At the HSE06 level, an indium-for-germanium substitution (InGe) in ordered RuGe₀.₂₅Si₀.₇₅ (P4/mmm, no. 123) (on 1 of 4 sublattice sites) (remark: doubtful) shows a substitutional energy of 1.1 eV.

At the HSE06 level, an arsenic-for-aluminum substitution (AsAl) in Hf₃AlN (Cmcm, no. 63) (on 1 of 6 sublattice sites) (remark: doubtful: it includes the strain energy of another functional's geometry) shows a substitutional energy of -1.2 eV.

At the LDA level, a tin-for-silicon substitution (SnSi) (site 2 of 7) in ordered Ge₃.₅Si₃.₅C (P1, no. 1) (on 1 of 14 sublattice sites) (remark: doubtful: it includes the strain energy of another functional's geometry) shows a substitutional energy of 0.8 eV.

According to HSE06, a gallium-for-silicon substitution (GaSi) in chalcopyrite CdSiSb₂ (on 1 of 8 sublattice sites) (remark: doubtful) has a substitutional energy of -0.1 eV.

At the GGA-PBEsol level, a magnesium-for-silver substitution (MgAg) in CaAgBi (Cmc2₁, no. 36) (on 1 of 8 sublattice sites) shows a substitutional energy of 0.4 eV.

At the HSE06 level, a scandium-for-titanium substitution (ScTi) in Ti₃Ir₂Sn₃ (P-62m, no. 189) (on 1 of 9 sublattice sites) shows a substitutional energy of -0.6 eV.

According to r2SCAN+SOC, a lanthanum-for-zirconium substitution (LaZr) (8-fold site) in Zr₃GeO₈ (I-42m, no. 121) (on 1 of 12 sublattice sites) has a substitutional energy of 3.4 eV.

According to optB88-vdW, a tellurium-for-arsenic substitution (TeAs) in Ga₄P₂AsSb (P222₁, no. 17) (on 1 of 4 sublattice sites) (remark: doubtful: it includes the strain energy of another functional's geometry) has a substitutional energy of 0.8 eV.

At the HSE06 level, a chromium-for-silicon substitution (CrSi) (site 1 of 2) in Pt₂Si (P31m, no. 157) (on 1 of 9 sublattice sites) (remark: doubtful) shows a substitutional energy of 2.8 eV.

According to HSE06, a phosphorus-for-tellurium substitution (PTe) in ScPd₅Te (P4/mmm, no. 123) (on 1 of 4 sublattice sites) has a substitutional energy of -0.4 eV.

According to BEEF-vdW, a mercury-for-gold substitution (HgAu) (14-fold site) in Mg₂Au₃Ag₃ (Immm, no. 71) (on 1 of 12 sublattice sites) (remark: doubtful: it includes the strain energy of another functional's geometry) has a substitutional energy of 0.8 eV.

According to HSE06, a lutetium-for-gold substitution (LuAu) in L10 AuCu (on 1 of 16 sublattice sites) has a substitutional energy of -0.9 eV.

According to r2SCAN+SOC, a platinum-for-silver substitution (PtAg) (next to 12 Ag) in Ag₂Al (P4/nmm, no. 129) (on 1 of 16 sublattice sites) (remark: doubtful: it includes the strain energy of another functional's geometry) has a substitutional energy of -0.1 eV.

At the r2SCAN+rVV10 level, a lithium-for-magnesium substitution (LiMg) (site 2 of 3) in Mg₅RhCu₄ (P4/mmm, no. 123) (on 1 of 20 sublattice sites) shows a substitutional energy of 0.3 eV.

According to GGA-PBEsol, a cobalt-for-germanium substitution (CoGe) in TaGe₂ (P3₂12, no. 153) (on 1 of 18 sublattice sites) has a substitutional energy of 0.7 eV.

At the rMS-RPBEl level, a boron-for-silicon substitution (BSi) (site 1 of 2) in CuInSi₂O₆ (R3, no. 146) (on 1 of 8 sublattice sites) (remark: doubtful: it includes the strain energy of another functional's geometry) shows a substitutional energy of 2.7 eV.

At the PET-OMat-S (machine-learned potential) level, a strontium-for-calcium substitution (SrCa) (3-fold site) in Ca₅Au₂ (P-1, no. 2) (on 1 of 20 sublattice sites) shows a substitutional energy of 0.1 eV.

At the MACE-MPA-0 (machine-learned potential) level, a zinc-for-gold substitution (ZnAu) (next to 9 Au and 3 Cu) in Au₅Cu (P-62m, no. 189) (on 1 of 30 sublattice sites) shows a substitutional energy of -0.4 eV.

According to vdW-DF-cx, Bi substituting for Ir in LaIrSiN (P4/nmm) (1 in 8) (remark: doubtful: it includes the strain energy of another functional's geometry) has a substitutional energy of 5.0 eV.

At the MACE-MPA-0 (machine-learned potential) level, a phosphorus-for-oxygen substitution (PO) in pyrite-type RuO₂ (on 1 of 32 sublattice sites) shows a substitutional energy of 1.9 eV.

According to GGA-PBEsol, a manganese-for-nickel substitution (MnNi) (next to 4 Al and 8 Ni) in Ni₅Al₃ (Cmmm, no. 65) (on 1 of 20 sublattice sites) has a substitutional energy of 0.8 eV.

At the GGA-PBEsol level, Pt substituting for Cu in SrCu2Si2 (I4/mmm) (1 in 10) shows a substitutional energy of -1.3 eV.

At the GGA-PBEsol level, an antimony-for-sulfur substitution (SbS) (site 4 of 4) in Hg₂ZnS₂Se (Cm, no. 8) (on 1 of 12 sublattice sites) shows a substitutional energy of 2.0 eV.

At the GGA-PBEsol level, a phosphorus-for-nitrogen substitution (PN) (next to 4 Hf) in LaCuHf₂N₄ (Cmcm, no. 63) (on 1 of 16 sublattice sites) (remark: doubtful: two programs disagree under PBEsol) shows a substitutional energy of 1.9 eV.

According to SOGGA, Ta substituting for U in Ba2UMnO6 (Fm-3m) (1 in 4) has a substitutional energy of 0.8 eV.

At the LDA level, B substituting for Si (site 6 of 6) in Si2CGe (Pmm2) (1 in 24) (remark: doubtful: it includes the strain energy of another functional's geometry) shows a substitutional energy of -0.9 eV.

At the GGA-PBEsol level, Ir substituting for Pt in fluorite-type PtSn2 (Fm-3m) (1 in 8) shows a substitutional energy of 0.4 eV.

According to r2SCAN+rVV10, a lead-for-indium substitution (PbIn) in InCuHfSe₃ (Cmcm, no. 63) (on 1 of 6 sublattice sites) (remark: doubtful: it includes the strain energy of another functional's geometry) has a substitutional energy of 0.6 eV.

At the r2SCAN+rVV10 level, a gallium-for-scandium substitution (GaSc) in Sc₆TeO₁₂ (R-3, no. 148) (on 1 of 12 sublattice sites) (remark: doubtful: the cell isn't fully relaxed) shows a substitutional energy of 5.1 eV.

At the N12 level, In substituting for Al in AgZn2AlTe4 (I-42m) (1 in 4) shows a substitutional energy of 0.2 eV.

According to GGA-PBEsol, a bromine-for-sulfur substitution (BrS) in Cs₂TaSI₅ (I4mm, no. 107) (on 1 of 4 sublattice sites) has a substitutional energy of -0.2 eV.

According to BEEF-vdW, a nickel-for-cobalt substitution (NiCo) in SrCo₂Al₉ (P6/mmm, no. 191) (on 1 of 4 sublattice sites) has a substitutional energy of 0.2 eV.